Simulation summary

Task: estimate the r²SCAN+rVV10 result for HfCl₄ adsorbed on fluorinated α-Al₂O₃(0001) with 5.1 terminal F and 5.1 bridging F per nm² (molecularly adsorbed at 0.73 per nm²).
Answer: shortest Cl(adsorbate)-Al(surface) bond length 2.23 angstrom, shortest Hf(adsorbate)-F(surface) bond length 2.12 angstrom and largest Δd(Hf-Cl) on adsorption 0.337 angstrom